First-principles data

DFT (r2SCAN) gives TlZn4Sb3O12 in R3 a distance to the next valence band of 0.61 eV.
DFT (r2SCAN) predicts that CaPd₂P in Cmcm, no. 63 has a resistivity times mean free path along worst axis of 22.9 ×10⁻¹⁶ Ω m².
DFT (r2SCAN) gives La₂Pt₄AgSi₃ in P-4m2, no. 115 an absorption of a small sphere in water (400 to 700 nm) of 19 μm²/μm³ and an absorption of a small sphere in water (700 to 1350 nm) of 7.4 μm²/μm³.
DFT (r2SCAN) gives Ti₆InSn in Amm2, no. 38 a log moment slope with log volume of 2.51 and a hydrostatic bulk modulus of 110 GPa.
r2SCAN+rVV10 predicts that Sr₂O(OH)₂ in P-3m1, no. 164 has a volume of 14.2 Å³ per atom.
DFT (r2SCAN) predicts that Rb3Sc(BO3)2 in P-3m1 has an electron mass (in the ab plane) of 0.75 m_e and an electron mass (along c) of 0.46 m_e.
r2SCAN with spin–orbit coupling gives RbKCeCl₆ in P-31c, no. 163 a r2SCAN gap with the coupling of 1.81 eV.
r2SCAN+U gives hexagonal rubidium nickel fluoride in P6₃/mmc, no. 194 a nearest neighbours (Ni–F) of 2.01 Å and a nearest neighbours (Rb–F) of 2.91 Å.
r2SCAN+rVV10 predicts that Y2CuTe4 in Fd-3m has a volume of 31.7 Å³ per atom.
r2SCAN+rVV10 gives AgBr₇ in P-1, no. 2 an electron effective mass of 0.56 electron masses.
DFT (r2SCAN) predicts that Y₃Au₇Si₄ in C2/m, no. 12 has a formation energy of -0.63 eV per atom.
r2SCAN+rVV10 predicts that Ni₂MnTe₃ in P2₁/m, no. 11 has a states at Fermi level with spin-orbit coupling of 0.63 per eV per atom.
DFT (r2SCAN) predicts that NaLaMgPoO₆ in P2₁/m, no. 11 has a volume of 12.9 Å³ per atom.
DFT (r2SCAN) gives Ba5Ga in P4/mmm a bulk modulus of 12 GPa.
DFT (r2SCAN) predicts that SrCaPt in Pnma has a volume of 28.4 Å³ per atom.
DFT (r2SCAN) predicts that SrAu₈Zn₄ in I4/mmm, no. 139 has a plasma frequency of 5.83 eV, a rms Fermi velocity of 9.38 ×10⁵ m/s, a resistivity times mean free path of 14.2 ×10⁻¹⁶ Ω m², a lowest plasma frequency of 5.69 eV, a highest plasma frequency of 5.90 eV and a resistivity times mean free path along best axis of 14.0 ×10⁻¹⁶ Ω m².